Calculated properties

C₄H₄Cl₂ (space group P-1)
functional: TASK
computed lowest direct bandgap: 3.514 eV

Sr₂CrTaO₆ (space group I4/m)
functional: DFT-HSE06
remark: not the ground state
largest atomic spin magnetic moment: 2.807 μ_B
median energy of optical transitions: 9.713 eV